Simulation summary

Q: What does r²SCAN-L give for Ir4Pb3Ge (space group Pmm2)?
A: The near-Fermi-level density of states (DOS, window half-width ≈ 0.4 eV) is 0.409 states/eV per atom.

Q: What does GGA-PBEsol give for TiSi2NbC4 (space group P3m1)?
A: The near-Fermi-level density of states (DOS, window half-width ≈ 0.4 eV) is 0.273 states/eV per atom.

Q: What does GGA-PBEsol give for Sc3ZrO (space group Cm)?
A: The near-Fermi-level density of states (DOS, window half-width ≈ 0.4 eV) is 1.076 states/eV per atom, the Hill shear modulus is 48.52 GPa, the isotropic Young's modulus in the Voigt–Reuss–Hill (VRH) scheme is 123.5 GPa, the ν_VRH is 0.273, the isotropic aggregate VP is 5.968 km s⁻¹ and the polycrystalline shear wave velocity is 3.337 km s⁻¹.

Task: estimate the r²SCAN result for Ta at the Ti position (Ta_Ti) in TiV₅W₂ (space group I4/mmm, #139) (1/4 substitution).
Answer: near-Fermi-level density of states (DOS, window half-width ≈ 0.4 eV) 1.324 states/eV per atom

Task: estimate the MGGAC result for B at the C position (B_C) in CaC₆ (space group P6₃/mmc, #194) (2.08% B doping).
Answer: near-Fermi-level density of states (DOS, window half-width ≈ 0.4 eV) 0.183 states/eV per atom

Q: What does GGA-PBEsol give for V substituting for Nb in Nb6RhAu (space group Pm-3) (1 in 24)?
A: The near-Fermi-level density of states (DOS, window half-width ≈ 0.4 eV) is 1.023 states/eV per atom.

Q: What does r²SCAN give for a neutral vacant Ti site (Va_Ti) (site 7 of 9) in Ti₁₃Si₃ (space group Pmm2, #25) (32-atom supercell)?
A: The near-Fermi-level density of states (DOS, window half-width ≈ 0.4 eV) is 1.030 states/eV per atom.

Task: estimate the r²SCAN+SOC result for LaGe₅ (space group Immm, #71).
Answer: near-Fermi-level density of states (DOS, window half-width ≈ 0.4 eV) 0.393 states/eV per atom

Task: estimate the HSE result for PdPtGe (space group P6₃mc, #186).
Answer: near-Fermi-level density of states (DOS, window half-width ≈ 0.4 eV) 0.256 states/eV per atom

Q: What does TM give for W at the Nb position (W_Nb) in Nb₄O₅ (space group P4₂/nmc, #137) (1/16 substitution)?
A: The near-Fermi-level density of states (DOS, window half-width ≈ 0.4 eV) is 0.283 states/eV per atom.

Task: estimate the r²SCAN+SOC result for Cu substituting for Pd (14-fold site) in Pd5AuIn3 (space group P63/mcm) (1 in 20).
Answer: near-Fermi-level density of states (DOS, window half-width ≈ 0.4 eV) 0.342 states/eV per atom

Q: What does LDA (VWN) give for ZrTaW₄ (space group P6₃mc, #186)?
A: The near-Fermi-level density of states (DOS, window half-width ≈ 0.4 eV) is 0.656 states/eV per atom.

Task: estimate the r²SCAN result for CoPd₃Si₄ (space group Pm, #6).
Answer: near-Fermi-level density of states (DOS, window half-width ≈ 0.4 eV) 0.262 states/eV per atom

Q: What does r²SCAN+SOC give for a neutral vacant Rh site (Va_Rh) in NbRuRhPt (space group Pmmm, #47) (32-atom supercell)?
A: The near-Fermi-level density of states (DOS, window half-width ≈ 0.4 eV) is 0.625 states/eV per atom.

Task: estimate the GGA-PBEsol result for MgRh2Al (space group P4/mmm).
Answer: near-Fermi-level density of states (DOS, window half-width ≈ 0.4 eV) 0.321 states/eV per atom

Q: What does r²SCAN give for Lu at the Sr position (Lu_Sr) in SrCuO₂ (space group Cmcm, #63) (1/8 substitution)?
A: The near-Fermi-level density of states (DOS, window half-width ≈ 0.4 eV) is 0.213 states/eV per atom.

Task: estimate the r²SCAN result for Sc₃Cu₂In (space group P4/mmm, #123).
Answer: near-Fermi-level density of states (DOS, window half-width ≈ 0.4 eV) 0.733 states/eV per atom

Task: estimate the r²SCAN+SOC result for Na₃Pt₁₀Si₅ (space group R32, #155).
Answer: near-Fermi-level density of states (DOS, window half-width ≈ 0.4 eV) 0.330 states/eV per atom

Task: estimate the GGA-PBEsol result for a neutral vacant Cu site (Va_Cu) (6-fold site) in Cu₄GaP₁₀ (space group R3m, #160) (30-atom supercell).
Answer: near-Fermi-level density of states (DOS, window half-width ≈ 0.4 eV) 0.380 states/eV per atom

Q: What does N12 give for Zr₄CuAs (space group P4/mcc, #124)?
A: The near-Fermi-level density of states (DOS, window half-width ≈ 0.4 eV) is 0.947 states/eV per atom.

Q: What does r²SCAN+rVV10 give for a neutral vacant Si site (Va_Si) in CaFe₂Si₂ (space group I4/mmm, #139) (25-atom supercell)?
A: The near-Fermi-level density of states (DOS, window half-width ≈ 0.4 eV) is 0.527 states/eV per atom, the spin polarization near the Fermi level is 0.80 %, the total spin moment per cell is 22.46 μB and the largest local magnetic moment (spin contribution) is 2.620 μB.

Task: estimate the GGA-PBEsol result for Y2RuCoSi2 (space group P-4m2).
Answer: near-Fermi-level density of states (DOS, window half-width ≈ 0.4 eV) 0.599 states/eV per atom

Q: What does SOGGA give for RuCo₂NiPtAl₅ (space group Amm2, #38)?
A: The near-Fermi-level density of states (DOS, window half-width ≈ 0.4 eV) is 0.448 states/eV per atom.

Task: estimate the vdW-DF-C09 result for La2AlInO2 (space group P4mm).
Answer: near-Fermi-level density of states (DOS, window half-width ≈ 0.4 eV) 0.451 states/eV per atom

Task: estimate the r²SCAN result for Si at the Ga position (Si_Ga) in L21 FeCo₂Ga (1/8 substitution).
Answer: near-Fermi-level density of states (DOS, window half-width ≈ 0.4 eV) 0.379 states/eV per atom, spin polarization near the Fermi level -3.82 %, total spin moment per cell 41.48 μB and largest local magnetic moment (spin contribution) 2.986 μB

Task: estimate the GGA-PBEsol result for Sb at the Pt position (Sb_Pt) in Pt₂Si (space group I4/mmm, #139) (25% Sb doping).
Answer: near-Fermi-level density of states (DOS, window half-width ≈ 0.4 eV) 0.417 states/eV per atom

Q: What does MS-B86bl give for Zr at the Ta position (Zr_Ta) (next to 12 Co and 4 Ta) in ordered Ta₀.₇₅Nb₀.₂₅Co₂ (space group P4̄m2, #115) (1/6 substitution)?
A: The near-Fermi-level density of states (DOS, window half-width ≈ 0.4 eV) is 1.077 states/eV per atom, the spin polarization near the Fermi level is 4.05 %, the total spin moment per cell is 21.62 μB and the largest local magnetic moment (spin contribution) is 1.306 μB.

Task: estimate the v2-sregTM result for Zr₂RuPd (space group P4/mmm, #123).
Answer: near-Fermi-level density of states (DOS, window half-width ≈ 0.4 eV) 0.853 states/eV per atom

Task: estimate the HSE result for Pt at the Al position (Pt_Al) in Nb₂AlC MAX phase (1/8 substitution).
Answer: near-Fermi-level density of states (DOS, window half-width ≈ 0.4 eV) 0.327 states/eV per atom

Task: estimate the r²SCAN result for ZrTi₃Mo₄Ge₄ (space group Pm, #6).
Answer: near-Fermi-level density of states (DOS, window half-width ≈ 0.4 eV) 0.492 states/eV per atom and alloy formation enthalpy from the Pnma parent compounds ZrMoGe and TiMoGe 9.748 meV per atom

Q: What does EV93 give for a neutral native Sb interstitial (Sbᵢ) in CaCu₆Sb₄ (space group P3, #143) (33-atom supercell)?
A: The near-Fermi-level density of states (DOS, window half-width ≈ 0.4 eV) is 0.377 states/eV per atom.

Task: estimate the r²SCAN+SOC result for a neutral Rh-on-La antisite in LaYRh4Si4 (space group P4/mmm) (40-atom cell).
Answer: near-Fermi-level density of states (DOS, window half-width ≈ 0.4 eV) 0.411 states/eV per atom